* CH3CH2OH adsorbed on Ru(0001) precovered with 2.0 CH2CHCHCH2 per nm², 1.02 nm² cell: rev-vdW-DF2 (remark: this method missed its lab check on clean surfaces) adsorption energy (negative if bound) -0.63 eV